DFT results

PBE gives C₁₂HgLi [P6/mmm] (remark: doubtful: it relaxed to a cell whose proportions differ from the given one's by over 8%) a formation energy from the elements of -0.11 eV/atom.